DFT results

[r2SCAN meta-GGA] InCa2PN4 in P21, monoclinic: shear modulus = 59 GPa, Young's modulus = 152 GPa
[r2SCAN meta-GGA] In5Os2Zr4 in Pbam, orthorhombic: shear modulus = 53 GPa, Young's modulus = 136 GPa
[r2SCAN meta-GGA] Y2MnO8As in I-4m2, tetragonal: shear modulus = 55 GPa, Young's modulus = 146 GPa
[r2SCAN meta-GGA] calcium orthoplumbate in Pbam, orthorhombic: shear modulus = 59 GPa, Young's modulus = 152 GPa